DFT results

With DFT (r2SCAN), we obtain for rhombohedral YIn(BO3)2 [R-3] (at 300 K) a median heat-carrier MFP of 45 nm, a median group velocity v_g of the heat carriers of 3.4 km s⁻¹ and a median relaxation time τ of the heat carriers of 10 ps.
Calculations on trigonal WMo2Te2Se4 [P3m1] with HSE06 + SOC yield an intrinsic S_aa(600 K) of -387 uV/K and an intrinsic S_aa(900 K) of -240 uV/K.
With r²SCAN + SOC, we obtain for hole-type charge carriers in calcite-type gallium borate [R-3c] a S at carrier concentration 1e+18 cm⁻³ and T = 900 K of 906 uV/K, a S at carrier concentration 1e+19 cm⁻³ and T = 900 K of 707 uV/K, a S at carrier concentration 1e+20 cm⁻³ and T = 900 K of 509 uV/K and a S at carrier concentration 1e+21 cm⁻³ and T = 900 K of 311 uV/K.
With r²SCAN+rVV10, we obtain for trigonal MgSb4Te7 [P-3m1] an rms displacement of Mg along c at 298 K of 0.132 angstrom, an rms displacement of Mg perpendicular to c at 298 K of 0.118 angstrom, an rms displacement of Sb along c at 298 K of 0.140 angstrom, an rms displacement of Sb perpendicular to c at 298 K of 0.111 angstrom, an rms displacement of Te along c at 298 K of 0.119 angstrom and an rms displacement of Te perpendicular to c at 298 K of 0.102 angstrom.
With DFT (r2SCAN), we obtain for orthorhombic GaIrSe3 (gallium iridium selenide) [Pnma] a centre of the most intense infrared absorption band of 237 1/cm, an IR intensity of the most intense mode of 106 km/mol, an IR intensity summed over all modes of 430 km/mol and a highest infrared-active longitudinal optical mode frequency of 290 1/cm.
With r²SCAN+U, we obtain for orthorhombic ScWO4 (scandium tungsten oxide) [Cmmm] (at 600 K) a median group velocity v_g of the heat carriers in the most thermally resistive direction of 2.6 km s⁻¹ and a median lifetime of heat-carrying phonons along the direction of lowest thermal conductivity of 5.4 ps.
With HSE06 + SOC, we obtain for hole-type charge carriers in inverse perovskite Sr3SbN a S at carrier concentration 1e+18 cm⁻³ and T = 600 K of 492 uV/K, a S at carrier concentration 1e+19 cm⁻³ and T = 600 K of 298 uV/K, a S at carrier concentration 1e+20 cm⁻³ and T = 600 K of 138 uV/K and a S at carrier concentration 1e+21 cm⁻³ and T = 600 K of 61 uV/K.
With HSE06 + SOC, we obtain for hexagonal sodium bismuthide [P63/mmc] an intrinsic carrier density at room temperature of 1.6e+18 per cm³, an intrinsic carrier density at 600 K of 5.9e+18 per cm³ and an intrinsic carrier density at 900 K of 1.4e+19 per cm³.
Calculations on hexagonal La3AgGeS7 [P63] with DFT (r2SCAN) yield a largest electro-optic tensor element r_ij of 0.60 pm/V, a maximum electro-optic figure of merit n³r of 10.3 pm/V and a highest n³r normalized by the relative permittivity in the field direction of 0.67 pm/V.
Calculations on Y3Si6N11 [P4bm] with DFT (r2SCAN) yield a single-axis rms displacement u_rms (Y, 298 K) of 0.069 angstrom, a single-axis rms displacement u_rms (Si, 298 K) of 0.054 angstrom and a single-axis rms displacement u_rms (N, 298 K) of 0.072 angstrom.
Calculations on ZnRhF6 [P-31c] with DFT (r2SCAN) yield a highest lattice vibrational frequency of 662 1/cm, a DOS-weighted average phonon frequency ω_av of 284 1/cm, a Debye temperature from the mean phonon frequency of 546 K, a max. phononic bandgap width of 31 1/cm, a zero-point energy (ZPE) of 52.9 meV/atom and an isochoric specific heat capacity (298 K) of 0.590 kJ/(kg K).
With DFT (r2SCAN), we obtain for hexagonal Co-Ru compound CoRu7 [P-6m2] an α_a (300 K) of 6.2 ppm/K, a coefficient of linear thermal expansion (CLTE) parallel to b at room temperature of 6.2 ppm/K and a linear thermal expansion coefficient along the c axis at room temperature of 9.1 ppm/K.
Calculations on orthorhombic SrNi2Fe(PO4)3 [Imma] with r²SCAN+U and PBEsol+U yield a centre of the most intense infrared absorption band of 875 1/cm, an IR intensity of the most intense mode of 2187 km/mol, an IR intensity summed over all modes of 14155 km/mol and a highest infrared-active longitudinal optical mode frequency of 1173 1/cm.
Calculations on orthorhombic CaTi2O5 (calcium titanium oxide) [Pmmn] with DFT (r2SCAN) yield a highest infrared-active longitudinal optical mode frequency of 969 1/cm.
Calculations on hole-type charge carriers in monoclinic BiRuTe (bismuth ruthenium telluride) [P21/c] with HSE06 + SOC yield a S at carrier concentration 1e+18 cm⁻³ and T = 300 K of 492 uV/K, a S at carrier concentration 1e+19 cm⁻³ and T = 300 K of 299 uV/K, a S at carrier concentration 1e+20 cm⁻³ and T = 300 K of 138 uV/K and a S at carrier concentration 1e+21 cm⁻³ and T = 300 K of 52 uV/K.
Calculations on Ta3B4 [Immm] with DFT (r2SCAN) yield a critical temperature for superconductivity with Coulomb parameter μ* = 0.10 of 0.81 K and a critical temperature for superconductivity with Coulomb parameter μ* = 0.16 of 0.00 K.